First-principles data

| Formula | Symmetry | System | Method | Remark | Ionization potential (IP) [eV] | measured |
|---|---|---|---|---|---|---|
| Si2N2O | - | (110)-oriented film, ≈14 Å thick, N → P substitution at the outermost N sites | PBEsol+D3 | - | 5.64 | - |
| (110)-oriented AlCuRu surface | F-43m | 4.0 Å slab | PW91 | - | 4.30 | - |
| (001)-oriented LuScO3 surface | C2/m | 17.6 Å slab | PBE | - | 6.10 | - |
| (100)-oriented alpha-MgH2 surface | P42/mnm | 11.2 Å slab | PBEsol | - | 5.97 | - |
| (010)-oriented InScYN3 surface | Imm2 | 9.5 Å slab | HSE06 | - | 4.33 | - |
| beta-PbO | Pbcm | sheet, 2 layers | HSE06+D3(BJ) | - | 5.38 | - |
| InAlP2 | P3m1 | (11-20) surface, 4.0 Å film | PBE | - | 5.76 | - |
| (110)-oriented zinc-blende CdSe surface | F-43m | 4.3 Å slab | LDA | - | 5.92 | CdSe (phase not stated): ionisation energy 6.62 eV (single crystal, (110) face, 1x1 surface) |
| (10-10)-oriented AgKBr2 surface | P-3m1 | 11.0 Å slab | PBEsol | - | 5.32 | - |
| (11-20)-oriented Sr2KAsI2 surface | P-6m2 | 9.0 Å slab | PBEsol+D3(BJ) | - | 2.74 | - |
| (10-10)-oriented wurtzite InSb surface | - | 8.1 Å slab | PBE | - | 4.61 | InSb (F-43m): ionisation energy 4.77 eV (photothreshold) |
| SnZrS4 | - | two-dimensional structure | HSE06 | - | 7.16 | - |
| BiSbSe3 | - | two-dimensional structure | r2SCAN | doubtful | 5.85 | - |
| Bi2Te3 | R-3m | two-dimensional structure, 1-layer | r2SCAN+D3(BJ) | - | 5.60 | Bi2Te3 (R-3m): ionisation energy 5.3 eV (photoemission threshold) |
| rhombohedral Bi2Se3 | - | two-dimensional structure, 1-layer | LDA | - | 5.96 | - |
| In4AlP3Sb2 | R3m | (010) surface, 4.3 Å film | r2SCAN+D4 | - | 5.42 | - |
| (001)-oriented orthorhombic-I HfO2 surface | Pbca | 15.1 Å slab | PBEsol | - | 7.22 | - |
| SnTi3S8 | - | two-dimensional structure | r2SCAN+rVV10 | - | 6.49 | - |
| (001)-oriented NbLaO4 surface | I41/a | 8.6 Å slab | HSE06@PBE | - | 8.02 | - |
| (11-20)-oriented AlGaAsSb surface | R3m | 8.4 Å slab | PBEsol | - | 4.91 | - |
| (010)-oriented SnSiO4 surface | Cmmm | 12.9 Å slab | LDA | - | 7.59 | - |
| SrF2 | - | (111) film, about 10 Å thick, with Cl for the outermost F | r2SCAN | - | 8.99 | - |
| BiTeI | P3m1 | two-dimensional structure, 3L | PBE+D3(BJ) | doubtful | 5.86 | - |
| (10-10)-oriented B4 MgS surface | - | 7.0 Å slab | LDA | - | 6.68 | - |
| Sb3GaSe2S2Te2 | - | two-dimensional structure | HSE06 | doubtful | 5.12 | - |
| (001)-oriented TaAlO4 surface | P2/c | 4.9 Å slab | PBE | - | 6.77 | - |
| NaLiAl2O4 | C2/m | (010) surface, 4.3 Å film | HSE06@PBE | - | 6.26 | - |
| (100)-oriented In2BAs3 surface | Imm2 | 7.8 Å slab | r2SCAN | - | 5.01 | - |
| Li2HCl | R-3m | (10-10) surface, 6.7 Å film | HSE06@PBE | - | 5.54 | - |
| (010)-oriented Ta2O5 surface | Cmmm | 19.5 Å slab | PBE | - | 5.58 | - |
| (10-10)-oriented GaInAl2O6 surface | P-3m1 | 8.2 Å slab | LDA | - | 6.29 | - |
| CdCl2 | P-4m2 | two-dimensional structure, 2L | r2SCAN+rVV10 | - | 8.21 | - |